First-principles data

- CsI, (110) film, about 10 Å thick, with Rb for the outermost Cs: HSE EA 1.80 eV
- (112̄0) rhombohedral Mg5 S3 Se2 surface (R3m, rhombohedral), 4.1 Å film: rSCAN EA 3.13 eV